Task: estimate the CCSD(T) with measured sublimation enthalpies result for the reaction RhH(PF3)4(g) + 9/4 O2(g) → Rh(s) + 4 POF3(g) + 1/2 H2O(g).
Answer: ΔH_298K for the reaction -11.92 eV